DFT results

HSE06 + spin-orbit coupling run on In0.4375Al0.1875Ga0.375P/GaAs on GaAs(001) finished: ΔE_c (GaAs relative to In0.4375Al0.1875Ga0.375P) = -0.304 eV, ΔE_v (In0.4375Al0.1875Ga0.375P relative to GaAs) = -0.569 eV, calculated band gap E_g of In0.4375Al0.1875Ga0.375P = 2.18 eV, calculated band gap E_g of GaAs = 1.30 eV
HSE06 + spin-orbit coupling run on Hg0.25Zn0.1875Cd0.5625Se/Zn0.375Cd0.25Mg0.375S0.1875Se0.8125 on InP(001) finished: ΔE_c (Zn0.375Cd0.25Mg0.375S0.1875Se0.8125 relative to Hg0.25Zn0.1875Cd0.5625Se) = 0.942 eV, ΔE_v (Hg0.25Zn0.1875Cd0.5625Se relative to Zn0.375Cd0.25Mg0.375S0.1875Se0.8125) = 0.511 eV, calculated band gap E_g of Hg0.25Zn0.1875Cd0.5625Se = 0.990 eV, calculated band gap E_g of Zn0.375Cd0.25Mg0.375S0.1875Se0.8125 = 2.44 eV
HSE06 + spin-orbit coupling run on InGaAs (In fraction 0.1875)–GaAsP (P fraction 0.5) heterointerface on GaAs(001) finished: ΔE_c (GaAs0.5P0.5 relative to In0.1875Ga0.8125As) = 0.477 eV, ΔE_v (In0.1875Ga0.8125As relative to GaAs0.5P0.5) = 0.223 eV, calculated band gap E_g of In0.1875Ga0.8125As = 1.03 eV, calculated band gap E_g of GaAs0.5P0.5 = 1.73 eV
HSE06 + spin-orbit coupling run on In0.5Ga0.5As0.4375P0.5625/InP on InP(001) finished: ΔE_c (InP relative to In0.5Ga0.5As0.4375P0.5625) = 0.0172 eV, ΔE_v (In0.5Ga0.5As0.4375P0.5625 relative to InP) = 0.307 eV, calculated band gap E_g of In0.5Ga0.5As0.4375P0.5625 = 1.06 eV, calculated band gap E_g of InP = 1.38 eV
HSE06 + spin-orbit coupling run on ZnO/Mg0.1875Zn0.8125O on In0.375Al0.625N(0001) finished: ΔE_c (Mg0.1875Zn0.8125O relative to ZnO) = 0.245 eV, calculated band gap E_g of ZnO = 2.48 eV, calculated band gap E_g of Mg0.1875Zn0.8125O = 2.87 eV
HSE06 + spin-orbit coupling run on germanium–Si0.34375Ge0.53125Sn0.125 heterointerface on Si0.1875Ge0.8125(110) finished: ΔE_c (Si0.34375Ge0.53125Sn0.125 relative to Ge) = -0.106 eV, ΔE_v (Ge relative to Si0.34375Ge0.53125Sn0.125) = 0.0919 eV, calculated band gap E_g of Ge = 0.662 eV, calculated band gap E_g of Si0.34375Ge0.53125Sn0.125 = 0.648 eV
HSE06 + spin-orbit coupling run on InGaSb (In fraction 0.4375)–InAlSb (In fraction 0.4375) heterointerface on GaSb(001) finished: ΔE_c (In0.4375Al0.5625Sb relative to In0.4375Ga0.5625Sb) = 0.556 eV, ΔE_v (In0.4375Ga0.5625Sb relative to In0.4375Al0.5625Sb) = 0.256 eV, calculated band gap E_g of In0.4375Ga0.5625Sb = 0.326 eV, calculated band gap E_g of In0.4375Al0.5625Sb = 1.14 eV
HSE06 + spin-orbit coupling run on InGaSb (In fraction 0.25)–AlGaSb (Al fraction 0.125) heterointerface on InAs(001) finished: ΔE_c (Al0.125Ga0.875Sb relative to In0.25Ga0.75Sb) = 0.185 eV, ΔE_v (In0.25Ga0.75Sb relative to Al0.125Ga0.875Sb) = 0.137 eV, calculated band gap E_g of In0.25Ga0.75Sb = 0.411 eV, calculated band gap E_g of Al0.125Ga0.875Sb = 0.733 eV